Simulation summary

Sr2LaGa11O20 (No. 8) was studied in r2SCAN+rVV10, where its CBM effective mass equals 0.35 mₑ.

Within r2SCAN+rVV10, Li2BeSiO4 (No. 20) is found to have a CBM effective mass of 0.58 mₑ.

Within r2SCAN, without spin-orbit coupling, over all directions, Sr3Ga2O6 (No. 139) is found to have a CBM effective mass of 0.41 mₑ.

A-type Pr2O3 (No. 164) was studied in HSE06 with spin-orbit coupling where it matters, over all directions (remark: without spin-orbit coupling), where its CBM effective mass equals 0.82 mₑ.

Sr3Al2O6 (No. 139) was studied in r2SCAN, where its CBM effective mass equals 0.68 mₑ.

Within r2SCAN, CaGa4O7 (C2/c) is found to have a CBM effective mass of 0.38 mₑ.

ZnBeGe2N4 (No. 7) was studied in HSE06 with spin-orbit coupling where it matters, over all directions, where its CBM effective mass equals 0.29 mₑ.

CaRh2O4 (No. 62) was studied in HSE06 with spin-orbit coupling where it matters, over all directions, where its CBM effective mass equals 1.11 mₑ.

Ca2ZnN2 (No. 139) was studied in HSE06 with spin-orbit coupling where it matters, over all directions, where its CBM effective mass equals 1.17 mₑ.

Within r2SCAN, Ca3Al2O6 (No. 139) is found to have a CBM effective mass of 0.72 mₑ.

Cu2GaAlSe2S2 (No. 5) was studied in r2SCAN, without spin-orbit coupling, over all directions, where its CBM effective mass equals 0.19 mₑ.

Within HSE06 with spin-orbit coupling where it matters, over all directions, cubic In2Ge2O7 is found to have a CBM effective mass of 0.24 mₑ.

Within r2SCAN+rVV10, without spin-orbit coupling, over all directions, NbO2F (Cc) is found to have a CBM effective mass of 0.89 mₑ.

BiScTe3 (No. 160) was studied in r2SCAN+rVV10, where its CBM effective mass equals 1.15 mₑ.

NaGaO2 (No. 33) was studied in r2SCAN+rVV10, where its CBM effective mass equals 0.37 mₑ.

Within r2SCAN, without spin-orbit coupling, over all directions, Ag2MgSiS4 (No. 7) is found to have a CBM effective mass of 0.26 mₑ.